Calculated properties

QSGW predicts that MgAl2Se4 (space group I-42m) has a computed minimum direct band gap of 4.128 eV.
PET-OMat-S (machine-learned potential) gives RuNi (space group P-3m1, No. 164) a volume of 12.5 Å3/atom.
PBEsol gives Mg3HgSe4 (space group P-43m) (+1.6% biaxial strain in the (111) plane) a minimum optical phonon frequency ω_min at the Γ point (imaginary modes negative) of 40.38 1/cm, a Tr(κ_L)/3 at 300 K of 3.213 W m⁻¹ K⁻¹, a lattice thermal conductivity perpendicular to the c axis at 300 K of 3.217 W m⁻¹ K⁻¹, a c-axis component of the lattice thermal conductivity tensor at 300 K of 3.204 W m⁻¹ K⁻¹ and a mean κ_lat of the monoisotopic crystal at T = 300 K of 3.291 W m⁻¹ K⁻¹.
r2SCAN+rVV10 predicts that BaFe2PAs (space group I4mm, No. 107) (uniaxial strain ε = +0.75% along [100]) has a volume of 18.4 Å3/atom.